Computed values

Crystal & Method & Remark & Upper limit to log10 of the reaction efficiency k/k_coll at 100 °C (high-pressure limit) & Upper limit to log10 of the reaction efficiency k/k_coll at 200 °C (high-pressure limit) & Upper limit to log10 of the reaction efficiency k/k_coll at 300 °C (high-pressure limit) & Upper limit to log10 of the reaction efficiency k/k_coll at 400 °C (high-pressure limit) \\
\hline
exchange reaction WH2Cl3(g) + BH3(g) → WH3Cl2(g) + BH2Cl(g) & collision-limit rate theory on ωB97M-V//ωB97X-D3(BJ) & not checked against measurements; no saddle was found, and the real rate may be far lower; a structure keeps a stray imaginary mode; strong spin-orbit coupling is left out & -0.5 & -0.4 & -0.4 & -0.3 \\
Zr(NH2)3Cl + NH3 → Zr(NH2)4 + HCl (gas-phase protonolysis) & collision-limit rate theory on ωB97M-V//ωB97X-D3(BJ) & this method missed its lab check on rates; no saddle was found, and the real rate may be far lower & -15.4 & -12.1 & -9.9 & -8.4 \\